r2SCAN meta-GGA gives hexagonal Rh₂BiSb (rhodium bismuth antimonide) (P6̄m2, no. 187) a calculated band gap of 0.0 eV.
r2SCAN meta-GGA gives tetragonal CeGeO₄ (I4₁/amd, no. 141) (remark: without LO-TO splitting) a highest zone-center phonon frequency of 827 cm-1.